First-principles data

Task: estimate the r2SCAN result for Nb15IrC8 (space group #8).
Answer: calculated density 8.36 g cm⁻³, decomposition energy ΔEd (compound minus competing phases) 97 meV/atom, E_coh 7.38 eV/atom and density of states at the Fermi energy 0.41 per eV per atom

Task: estimate the G0W0 from r2SCAN (with r2SCAN's spin-orbit coupling added) result for YInTe3 (space group C2/m).
Answer: calculated minimum direct band gap (G0W0+SOC) 1.29 eV and calculated energy difference between the lowest direct and fundamental quasiparticle gaps (G₀W₀ including spin–orbit coupling) 0.00 eV